Calculated properties

At the B3LYP-D4/C-PCM level, the first transition state in the aqueous cleavage of the Si-O bond of Si(OH)3-OCH3 (a cluster model of deposited SiO2) by HF (3 further explicit waters, etchant at 1 mol/L, associative path; at this point: Si-F forms) shows a Si-O distance (bond to the leaving group) of 1.667 Å, a magnitude of the imaginary frequency of 186 cm-1, a Si-F distance (forming bond) of 2.211 Å and an angle between the forming bond and the bond to the leaving group of 179 degrees.